First-principles data

formula  space group  case  method  remark  result
pair of neutral P and La atoms in vacuum  -  lowest-energy electronic solution found, vs. two non-interacting atoms  scalar-relativistic MP2  not checked against measurements; less sure, as one determinant describes the pair poorly  interaction potential at an internuclear distance of 1.6 Å 11.46 eV
amorphous Al2O3 with 7.2 OH per nm²  -  reaction O-H* + AlMe2(OiPr) → O-AlMe2* + iPrOH (AlMe2(OiPr) = isopropoxodimethylaluminium) at a full inhibitor layer of bis(dimethylamino)dimethylsilane (bound by SiMe2(NMe2)2 + H* → SiC4H12N* + C2H7N; 1.8 per nm²), less one molecule per cell,, 1.11 nm² cell, gas at 10 Pa  transition-state theory on optB88-vdW//r2SCAN+rVV10  not checked against measurements; one patch of a glass that a learned potential made; the slab has a lower form; with estimated vibrations  log10 of the first-order rate constant for reaction of the adsorbed species, in s⁻¹, at 250 °C 6.4
InGaZnO4 in the amorphous phase  -  O atom (neighbours Ga at 1.86 Å (which has 4 O), Zn at 2.02 Å (4 O), In at 2.19 Å (5 O), In at 2.26 Å (6 O); 2.57 Å from the defect) at an O vacancy (charge 0; the missing O was bonded to 2 In, 1 Ga and 1 Zn; nearest metals In at 2.1 Å, Zn at 2.2 Å, In at 2.3 Å, Ga at 2.4 Å and Zn at 3.3 Å), 1 eV broadening, energies calibrated against the measured ZnO peak  LAK with a full core hole on r2SCAN geometries  not checked against measurements; a learned potential made the glass  oxygen K-edge photoabsorption cross section at peak 1 of 3 0.94 Mb; oxygen K-edge photoabsorption cross section at peak 2 of 3 1.01 Mb; O K-edge XANES intensity at the top of peak 3 of 3 (as a cross section) 0.64 Mb
Mo(110), with half a layer of O in threefold hollows (2×1)  -  Cl atom (in Cl2Ti; bonded to Ti) of reacted TiCl4 (split into Cl2Ti (on Mo and O) and 2 × Cl (on Mo)), coverage 0.89 per nm²  r2SCAN ΔSCF on r2SCAN+rVV10 geometries  its lab check passed, but had no case like this; other products may be lower  binding energy Eb of the chlorine 2p3/2 level with respect to the Fermi energy after calibration to one experimental line 198.35 eV
polar orthorhombic ZrO2 (space group 29) with cation-site Tm at 18.8% and compensating O vacancies on 4.69% of the O sublattice  -  zero stress, one Zr26Tm6O61 special quasirandom structure (SQS)  r2SCAN+rVV10  the polar phase is strongly distorted  mean strain-clamped static permittivity, electronic plus ionic 28.4; static relative permittivity εr along the long axis a at constant strain 24.0; εb at fixed strain (static) 26.0; εcc(0) at fixed strain, c being the polar axis 35.4
clean RuAl(110) surface  -  Si atom (in Cl2Si; bonded to 2 Cl, and to 2 Ru of the surface) of reacted SiHCl3 (split into Cl2Si (on Ru), H (on Ru) and Cl (on Al and Ru)), coverage = 1.00/nm2  r2SCAN ΔSCF on r2SCAN+rVV10 geometries  its lab check passed, but had no case like this; other products may be lower  binding energy Eb of the silicon 2p3/2 level with respect to the Fermi energy after calibration to one experimental line 100.25 eV
perovskite SrTiO3 with 1 Sr vacancy and 1 O vacancy in 4 formula units  -  lowest arrangement found, stress-free, space group Cm, pseudocubic axes a ≤ b ≤ c  DFT-LDA  the same calculation in r2SCAN+rVV10 missed its lab check; functionals disagree on whether it's polar; the cell is polar, so this may be a frozen ferroelectric's response; omits the quantum motion that keeps real SrTiO3 non-polar  frequency of the a-polarised soft phonon 237 cm-1; polar soft-mode frequency ωSM along b 222 cm-1; frequency of the soft mode polarized along c 49 cm-1; fraction of the a-axis ionic permittivity due to the soft mode 0.33; soft-mode fraction of the ionic dielectric constant along b 0.13; ratio of the soft-mode dielectric strength to the ionic permittivity along c 0.96
entrance-channel complex of the gas-phase MoBr4 + SiH2Cl2 → MoBr3Cl + SiH2BrCl exchange reaction  -  multiplicity = 3  r2SCAN-D4//ωB97X-D3(BJ)  not checked against measurements  ΔH(298 K) relative to separated reactants -2.1 kJ mol⁻¹
adlayer of atomic F on Al-terminated γ-TiAl(110)  -  supercell area of 1.37 nm²  r2SCAN+rVV10//rev-vdW-DF2  not checked against measurements; lies above a mixture of thinner and denser layers in rev-vdW-DF2; the slab's lower magnetic state isn't used  average formation energy per adsorbed species at 4.4 per square nanometre, relative to F2 in the gas phase -4.59 eV
gas-phase reaction ZnEt2(NHMe2) → ZnEt2 + HNMe2  -  -  a collision-limit estimate on ωB97M-V//PBE0-D3(BJ)  not checked against measurements; at the collision or kT/h limit  maximum possible log10 k∞ at 200 °C, k∞ in s⁻¹ 13.0
amorphous oxide with a metal composition of In:Ga:Zn = 1:3:2  -  O atom (bonded to 2 Ga and 2 Zn; 3.83 Å from the defect) at an O vacancy (charge +2; the missing O was bonded to 2 In, 1 Ga and 1 Zn; nearest metals In at 2.1 Å, Ga at 2.2 Å, Zn at 2.5 Å, Zn at 3.6 Å and In at 3.6 Å)  r2SCAN meta-GGA  such values missed their lab check; a learned potential made the glass  ¹⁷O quadrupolar coupling constant C_Q -3.14 MHz; ηQ 0.48
the gas-phase dissociation Rh(EtCp)(CO)⁺ → Rh(EtCp)⁺ + CO  -  -  ωB97M-V//ωB97X-D3(BJ)  not checked against measurements  ΔE of dissociation at 0 K 1.53 eV
methylated a-SiO2 representing SiOCH, with surface densities of 2.8 nm⁻² for Si-CH3 and 1.4 nm⁻² for OH  -  inhibitor layer of butylphosphonic acid (bound by BuPO3H2 + OH* → PC4H10O3* + H2O), surface cell area 1.45 nm²  ωB97M-V//r2SCAN+rVV10  r2SCAN+rVV10 missed its lab check on layers' densities and losses; another form might fill its gaps; one patch of a glass that a learned potential made; the slab may have a lower form  reaction energy per newly adsorbed molecule as the surface density rises from 0 to 0.7 molecules/nm² -0.69 eV; reaction energy per newly adsorbed molecule as the surface density rises from 0.7 to 1.4 molecules/nm² 0.37 eV
wurtzite AlN with Be on 12.5% of the cation sites and Hf on 12.5% of the cation sites  -  stress-free, one quasi-random Al36Be6Hf6N48 cell, single domain  DFT-LDA  not checked against measurements  piezoelectric tensor component e33 2.63 C/m2; piezoelectric tensor component e31 -0.82 C/m2; piezoelectric tensor component e15 -0.26 C/m2; piezoelectric stress constant e31,f of a clamped thin film -2.10 C/m2
diamond cubic Si  Fd-3m  Ge on Si's site next to Zn on Si's site, charge +1, spin 3/2, about C3v symmetry, nucleus: Si with 3 Si at 2.34 Å and 1 Zn at 2.44 Å, 2.44 Å from the atom with the most spin, mean of 3 alike  r2SCAN on HSE06 geometries  the ground state is unsure; probably depends on the cell's size; sensitive to the k-mesh  atomic spin population (Voronoi partitioning) 0.198 electrons
gaseous Sb(vinyl)Cl2  -  name: dichloro(vinyl)antimony  binary-encounter-Bethe (BEB) theory on Hartree-Fock orbitals with an ωB97M-V threshold  not checked against measurements  Maxwellian electron-impact ionization rate coefficient at Te = 2 eV 3.7e-16 m³/s; Maxwellian electron-impact ionization rate coefficient at Te = 3 eV 3.2e-15 m³/s; Maxwellian electron-impact ionization rate coefficient at Te = 5 eV 2.1e-14 m³/s; Maxwellian electron-impact ionization rate coefficient at Te = 10 eV 1.1e-13 m³/s
Ir2Al9  #14  -  r2SCAN+rVV10//rev-vdW-DF2  -  ΔHf -0.53 eV/atom
zinc-blende ZnSe  F-43m  Au on Zn's site, with the pure elements as reservoirs  HSE06 hybrid DFT  not checked against measurements  defect formation enthalpy with the Fermi energy at midgap 2.42 eV; stable charge state q at midgap EF -1 e; defect formation energy at the valence band maximum (q = +1) 2.66 eV; defect formation energy at the valence band maximum (q = 0) 2.83 eV; defect formation energy at the valence band maximum (q = -1) 3.63 eV
SrSnO3 crystallized in a perovskite lattice  -  epitaxial (001) film, -1% in-plane biaxial strain, P21/m symmetry, axes apc ≤ bpc  PBEsol on r2SCAN+rVV10 geometries  not checked against measurements  ⟨Z*aa⟩ of Sr 2.53 e; mean Born charge of strontium in the b direction 2.49 e; average Born effective charge of Sr along the c axis 2.57 e; ⟨Z*aa⟩ of Sn 4.25 e; mean Born charge of tin in the b direction 4.26 e; average Born effective charge of Sn along the c axis 4.31 e
hydrogenated amorphous silicon carbonitride (SiCN:H) with 21% H (modelled as Si46N32C26H28)  -  reaction Si-H + H2O → Si-OH + H2 of one molecule with one Si-H bond, at the bond with the lowest transition state found  r2SCAN on r2SCAN+rVV10 geometries  barely checked against measurements; the glass is a bond-switching model; this glass's gap and easiest reactions may be those of defects; probably about 0.2 eV too low, to judge by coupled cluster on molecules  E_act with respect to the molecule's most favorable state next to the bond 1.47 eV
surface reaction Al(N(CH3)2)3Br(ads) → Al(N(CH3)2)3(ads) + Br(ads) on Al3Ta(110) with Al termination  -  -  harmonic transition-state theory on RPBE//rev-vdW-DF2  -  log10 of the forward rate constant in s⁻¹ at 200 °C 9.3; log10 of the forward rate constant in s⁻¹ at 300 °C 10.1; log10 of the forward rate constant in s⁻¹ at 400 °C 10.6; base-10 logarithm of the per-site reverse rate constant in s⁻¹ at 300 °C and unit coverages 2.7
reaction CH3C(CH2)C(CH3)CH3* → dmbd* + H* on Ru(0001)  -  dmbd: 2,3-dimethylbutadiene  RPBE//rev-vdW-DF2  -  activation energy from the adsorbed reactant 0.31 eV
transition state of the gas-phase reaction Mo(MeCp)(CO)(NO) + HOSiH2OSiH2OH → MoH(OSiH2OSiH2OH)(MeCp)(CO)(NO)  -  singlet path; second reactant: a molecular model of a pair of neighbouring silanols; surface modeled: silica  ωB97X-D3(BJ)  -  absolute frequency of the imaginary mode 1338 cm-1; d(C–H) of the additional bond between the reactants 1.72 angstrom; C-H Mayer bond order (extra bond between the reactants) 0.21; net charge of the first reactant fragment from Hirshfeld population analysis 0.22 e
interstitial H in amorphous In-Ga-Zn oxide (In:Ga:Zn = 4:2:3)  -  168-atom sample no. 3  HSE06 + transition-state theory with r2SCAN prefactors  a learned potential made the glass; the activation energy is too high, to judge by measurements; corrected for the glass's own relaxation  activation energy for defect diffusion (charge +1, 100–400 °C) 1.32 eV; common logarithm of the pre-exponential diffusion constant D₀ in cm² s⁻¹, charge state +1, 100 to 400 °C -0.8
B2 RuGa  -  -  r2SCAN + Boltzmann transport  this method missed its lab check  EMFP at 295 K (ρλ product / phonon-limited resistivity) 5.68 nm; λe (current-weighted, T = 295 K) 6.12 nm
AlN(10-10) slab with a single H adsorbed on every top-layer N and a single NH2 on every top-layer Al  -  band of the Al-N stretch of NH2 bonded to Al (mixed with the motion of the slab's own bonds; one mode per cell), 0.9 nm² surface cell  r2SCAN+rVV10  not checked against measurements  IR intensity per cell with the field normal to the surface 140 km/mol
the reaction CCC* → C2* + C* on Si-terminated ZrSi2(021) (axes c < a < b)  -  -  rev-vdW-DF2  this method missed its lab check; the surface itself rearranges  activation energy from the adsorbed reactant 1.38 eV
Ga2O3 in the amorphous phase  -  H atom (neighbours Ga at 1.58 Å (which has 3 O); nearest O at 2.54 and 2.59 Å) at an O vacancy holding two H (charge +1; as one H on metal and a hydroxyl; the missing O was bonded to 3 Ga; nearest metals Ga at 2.0 Å, Ga at 2.2 Å, Ga at 2.6 Å, Ga at 2.7 Å and Ga at 2.9 Å)  HSE06 on r2SCAN geometries  not checked against measurements; a learned potential made the glass; this form is never the stable one in HSE06  ¹H isotropic hyperfine coupling constant 17.5 MHz; ¹H A-tensor principal value (smallest by absolute value) 15.3 MHz; ¹H hyperfine interaction along the principal axis of second-strongest coupling 15.5 MHz; largest-magnitude principal value of the ¹H hyperfine tensor 21.8 MHz
β-Si3N4  #176  carbon in an interstitial position, q = -1, point group Cs  RPBE at r2SCAN's lattice  -  bond length r(C–N) in the defect centre 1.479 angstrom
wurtzite GaN  P63mc  Hg on Ga's site, charge -1  HSE06 hybrid DFT  from a small supercell, whose images affect the defect strongly  on-site force constant of Hg along the softest direction 10.3 eV/Å²; middle eigenvalue of the on-site force-constant matrix of Hg 10.3 eV/Å²; on-site IFC of Hg (stiffest axis) 11.5 eV/Å²
antipolar orthorhombic (Pbca) Hf0.5Zr0.5O2 with Lu on 6.25% of the cation sites and compensating vacancies on 1.56% of the O sites  -  stress-free, one quasi-random Hf15Zr15Lu2O63 cell  r2SCAN+rVV10  not checked against measurements  minimum pseudocubic lattice parameter 5.024 angstrom; intermediate axis length of the pseudocubic unit cell 5.089 angstrom; largest pseudocubic lattice parameter 5.246 angstrom
bare W(110) surface  -  reaction Ru(tmm)(CO)3 → C7H5O3Ru* + H* (by C-H scission; Ru(tmm)(CO)3 = tricarbonyl(trimethylenemethane)ruthenium) at a full inhibitor layer of pyridine (bound by pyridine → C5H4N* + ½ H2; 4.7 per nm²), less one molecule per cell,, surface cell area 1.48 nm²  rev-vdW-DF2//r2SCAN+rVV10  not checked against measurements; the inhibitors move aside, over an unknown barrier  ΔE_rxn (separated reactants → adsorbed products) -0.71 eV